MACE-MPA-0 (machine-learned potential) predicts that MgScCu (space group Cmcm) has a ΔH<sub>f</sub> of -0.17 eV/atom.